First-principles data

According to PBE0-D3(BJ)/SMD//B3LYP-D4, the aqueous reaction H2O + SiH(OSiH3)3 → SiH3(OH) + SiH(OH)(OSiH3)2 (undissociated molecules at 1 mol/L in pure water, no explicit solvent) (remark: checked against only a few measurements) has a change in Gibbs energy on reaction at 25 °C of 8.2 kJ/mol.
According to PBEsol on r²SCAN geometries, Sb substituting for Ta at the (112) coherent twin boundary in Ta in Im3̄m (after a lateral shift from the ideal structure) (remark: not checked against measurements; the reference site may not be converged) has a ΔE_seg (site adjacent to the fault plane, nearest position, negative = segregation favored) of -0.130 eV.
According to r²SCAN-D4//ωB97X-D3(BJ), the gas-phase ion-pair formation e⁻ + PdH(acac) → Pd(acac)⁺ + H⁻ + e⁻ (acac: acetylacetonato) (remark: not checked against measurements) has a thermochemical threshold at 0 K of 8.94 eV.
According to rev-vdW-DF2, the surface step CH₃N(CH₂)CH₂* + O* → CH₃N(CH)CH₂* + OH* on the (110) face of molybdenum (remark: this method missed its lab check) has an activation energy relative to the separately adsorbed reactants of 1.32 eV.